Simulation summary

Q: What does PBEsol give for the (0 1 0) facet of iridium sulfide (Ir2S3) [Pbcn] (6.0 Å film)?
A: The surface energy is 1.43 J/m².

Q: What does r2SCAN+D3(BJ) give for the (11-20) surface of HgGaSbTe [R3m] (11.1 Å film)?
A: The surface energy is 0.42 J/m².

Task: estimate the LDA (VWN) result for the (1 1 0) facet of Au2AgZn intermetallic [P4/mmm] (10.4 Å film) (remark: doubtful: it includes the strain energy of another functional's geometry).
Answer: surface energy 1.21 J/m²

Task: estimate the HSE06 result for Hg3CdS2Te2(11-20) [R3m] (10.9 Å film) (remark: doubtful: it includes the strain energy of another functional's geometry).
Answer: surface energy 0.10 J/m²

Q: What does r2SCAN give for the (100) surface of Ag2In [Pnma] (11.9 Å film)?
A: The surface energy is 0.82 J/m².

Task: estimate the HSE06 result for the (100) surface of Hf2Rh2Au [P4/mbm] (11.0 Å film) (remark: doubtful: it includes the strain energy of another functional's geometry).
Answer: surface energy 1.81 J/m²

Q: What does LDA give for CmAs(0 0 1) [Fm-3m] (14.5 Å film) (remark: doubtful: it includes the strain energy of another functional's geometry)?
A: The surface energy is 0.90 J/m².

Q: What does HSE06 give for Zn4CdSe2Te3(11-20) [R3m] (8.4 Å film)?
A: The surface energy is 0.20 J/m².

Task: estimate the PET-OMAD-S (machine-learned potential) result for the (1 1 0) facet of Hf2ZnIn intermetallic [P4/mmm] (10.7 Å film).
Answer: surface energy 1.63 J/m²

Task: estimate the PBEsol result for the (1 1 0) facet of iridium germanide (IrGe2) [Fm-3m] (4.2 Å film).
Answer: surface energy 1.17 J/m²

Q: What does HSE06 give for the (001) surface of Mg8AuAl2 [Immm] (7.1 Å film) (remark: doubtful: it includes the strain energy of another functional's geometry)?
A: The surface energy is 0.80 J/m².

Task: estimate the PET-MAD-S 1.6 (machine-learned potential) result for the (1 0 0) facet of strontium platinum copper arsenide (SrPtCuAs2) [P4/nmm] (8.7 Å film).
Answer: surface energy 0.74 J/m²

Task: estimate the PBEsol result for the (0 0 1) facet of hafnium molybdenum carbide (Hf2Mo2C3) [C2/m] (15.6 Å film).
Answer: surface energy 2.56 J/m²

Q: What does vdW-DF3-opt1 give for the (10-10) facet of Zr2In intermetallic [P63/mmc] (8.7 Å film)?
A: The surface energy is 1.90 J/m².

Task: estimate the vdW-DF3-opt2 result for the (11-20) facet of barium thallium antimonide (BaTlSb) [P63mc] (9.7 Å film) (remark: doubtful: it includes the strain energy of another functional's geometry).
Answer: surface energy 0.53 J/m²

Q: What does r2SCAN give for the (010) surface of Rb2CdSbH [P21/m] (9.4 Å film)?
A: The surface energy is 0.30 J/m².